Crystal & Method & Remark & Upper bound on log10(k∞/s⁻¹) at 200 °C & Upper bound on log10(k∞/s⁻¹) at 300 °C & Upper bound on log10(k∞/s⁻¹) at 400 °C \\
\hline
gas-phase reaction In(NH2)3 → In(NH2)2 + NH2 & a collision-limit estimate on CCSD(T)//PBE0-D3(BJ) & not checked against measurements & -14.5 & -8.8 & -4.8 \\